Task: estimate the r²SCAN+rVV10 result for GaSc₃O₆ (space group R3) ((0001) plane strained biaxially by -1%).
Answer: m_e* 1.81 m0

Task: estimate the PBE result for Y₂ScInN₄ (space group I4̄m2) ((001) plane strained biaxially by +1.5%).
Answer: m_e* 0.34 m0

Q: What does optB86b-vdW give for SnSi3O8 (space group P-4)?
A: The m_e* is 0.79 m0.

Q: What does PBE+D3(BJ) give for SnZnO₂ (space group P4mm) (remark: doubtful)?
A: The m_e* is 0.32 m0.

Task: estimate the LDA+U result for H₂Sb₂TiO₆ (space group P3̄m1).
Answer: m_e* 0.52 m0

Task: estimate the r2SCAN result for Rb₅AgTe₃ (space group P6̄2m) (at p = 1 GPa).
Answer: m_e* 0.28 m0

Q: What does PBE+D3(BJ) give for AuGaCl4 (space group C2/m)?
A: The m_e* is 0.44 m0.

Task: estimate the PBEsol result for MgGeNP (space group P3m1).
Answer: m_e* 0.32 m0

Q: What does SCAN give for SiO2 (space group P6222) (+1% biaxial strain in the (10-10) plane)?
A: The m_e* is 0.52 m0.
Experimentally, SiO2 (amorphous) has an electron mass of 0.5 m_e (film, tunnelling effective mass, thermally grown thin oxide, Fowler-Nordheim tunnelling).

Q: What does PBEsol give for Th₂CeO₆ (space group Immm) (under uniaxial strain of -1.6% in the [001] direction) (remark: doubtful)?
A: The m_e* is 8.28 m0.

Task: estimate the GLLB-SC result for SiGe₃O₈ (space group C2) (under uniaxial strain of -2% in the [010] direction).
Answer: m_e* 0.56 m0

Q: What does PBE give for SnSi₄Ge₅ (space group Cm) (remark: doubtful)?
A: The m_e* is 0.18 m0.

Task: estimate the PBE result for BaSrHf₂O₆ (space group P4/mmm).
Answer: m_e* 0.49 m0

Task: estimate the GLLB-SC result for Ta₃VO₁₀ (space group Pm) (remark: doubtful).
Answer: m_e* 3.04 m0

Q: What does PBEsol give for Ba₄ZrTiSn₂O₁₂ (space group I4/mmm) ((100) plane strained biaxially by +1%)?
A: The m_e* is 0.30 m0.

Q: What does mBJ give for LaLuSc₂O₆ (space group Pm) (remark: doubtful)?
A: The m_e* is 3.01 m0.